First-principles data

* InAsS3 (space group Cmc21, No. 36), n-type carriers: r²SCAN+SOC (remark: The undoped crystal's own electrons and holes change the coefficient by 10 μV/K or more up to 10¹⁸ per cm³ at 900 K, and the second set's often at heavier doping and lower temperature too. Those values hang on the gap, and on giving electrons and holes the same relaxation time. r2SCAN usually makes a gap too narrow. HSE06 gives these bands a gap of 1.48 eV) maximum PF/τ at 300 K 6.6 ×10¹⁰ W/(m K² s), maximum PF/τ at 600 K 21 ×10¹⁰ W/(m K² s), maximum PF/τ at 900 K 43 ×10¹⁰ W/(m K² s)